First-principles data

[optB88-vdW] BaI₄ (100) (No. 2), slab thickness = 5.7 Å: ionization energy = 6.12 eV
[DFT (LDA)] RhNiCu2 (I-4m2), (100) surface, 7.3 Å film (remark: doubtful): work function = 5.11 eV